## (031) HfTa7Nb8C16 surface (P-1, no. 2)
r2SCAN meta-GGA results
surface energy: 1.66 J/m2

## CoFe8Ga7Te8O48 (P312, no. 149)
HSE06 hybrid DFT results
net moment: 0.00 μB/atom

## CaLaCu4 (Imm2, no. 44)
r2SCAN meta-GGA results
bulk modulus: 64 GPa

## (101) K2GeSe3 surface (P-1, no. 2)
RPBE results
remark: relaxed again to a c axis 8% longer than its try's
adsorption energy of C by RPBE: 4.46 eV